First-principles data

ZrTa3Nb4N8 (P3m1), +0.5% biaxial strain in the (0001) plane
functional: r²SCAN
lattice constant a: 2.999 Å
lattice constant c: 22.34 Å
density: 10.66 g/cm³
mean distance to the nearest neighbour: 2.211 Å
shortest distance from Nb to its first shell of neighbours: 2.182 Å
longest distance from Nb to its first shell of neighbours: 2.237 Å

VO (vanadium monoxide) (I4/mmm, No. 139), at 4 GPa
functional: PBE
lattice constant a: 3.001 Å
lattice constant c: 4.232 Å
density: 5.833 g/cm³
mean distance to the nearest neighbour: 2.116 Å
shortest distance from O to its first shell of neighbours: 2.116 Å
longest distance from O to its first shell of neighbours: 2.122 Å
measured: VO (rock-salt, Fm-3m) at ambient pressure: density = 5.758 g/cm³ (287 K)

SnGeSi6 (Cm, No. 8), -0.8% biaxial strain in the (010) plane
functional: PBE
lattice constant a: 13.15 Å
lattice constant b: 4.013 Å
lattice constant c: 6.869 Å
density: 3.349 g/cm³
mean distance to the nearest neighbour: 2.392 Å
shortest distance from Ge to its first shell of neighbours: 2.377 Å

Zn3SSe2 (P3m1, No. 156), -0.5% uniaxial strain along [1-100]
functional: PBEsol
lattice constant a: 3.908 Å
lattice constant c: 9.619 Å
density: 5.022 g/cm³
mean distance to the nearest neighbour: 2.376 Å
shortest distance from Zn to its first shell of neighbours: 2.320 Å
longest distance from Zn to its first shell of neighbours: 2.444 Å

AgTaP2 (R-3m, No. 166), at 10 GPa
functional: PBEsol
lattice constant a: 3.043 Å
lattice constant c: 22.84 Å
density: 9.537 g/cm³
mean distance to the nearest neighbour: 2.541 Å
shortest distance from P to its first shell of neighbours: 2.490 Å
longest distance from P to its first shell of neighbours: 3.043 Å

HfPtS4 (P2/m, No. 10), +1.5% uniaxial strain along [100]
functional: PBE+D3(BJ)
lattice constant a: 5.717 Å
lattice constant b: 3.585 Å
lattice constant c: 5.851 Å
density: 6.954 g/cm³
mean distance to the nearest neighbour: 2.442 Å
shortest distance from Pt to its first shell of neighbours: 2.416 Å

RhCuAl4 (Cmmm, No. 65), at 5 GPa
functional: r²SCAN
lattice constant a: 5.410 Å
lattice constant b: 8.352 Å
lattice constant c: 4.182 Å
density: 4.822 g/cm³
mean distance to the nearest neighbour: 2.486 Å
shortest distance from Al to its first shell of neighbours: 2.485 Å

MoNbAg2Al4 (Pmm2, No. 25), -2.4% biaxial strain in the (100) plane
functional: PBEsol
lattice constant a: 3.961 Å
lattice constant b: 3.829 Å
lattice constant c: 8.231 Å
density: 6.817 g/cm³
mean distance to the nearest neighbour: 2.722 Å
shortest distance from Ag to its first shell of neighbours: 2.681 Å